{"compound": "amorphous InGaZnO4 of low density (4.75 g/cm³)", "system": "O atom (neighbours Ga at 1.86 Å (which has 3 O), Zn at 2.01 Å (4 O), In at 2.22 Å (5 O); 3.04 Å from the defect) at an O vacancy (charge +1; the missing O was bonded to 2 In and 1 Ga; nearest metals Ga at 1.8 Å, In at 2.3 Å, In at 2.6 Å, Zn at 2.7 Å and Ga at 3.1 Å)", "method": "LAK on r²SCAN geometries", "remark": "a learned potential made the glass; this form is never the stable one in HSE06", "Ns↑ − Ns↓ in the atom's PAW sphere [electrons]": 0.005, "α minus β p-electron population in the atom's PAW sphere [electrons]": 0.063}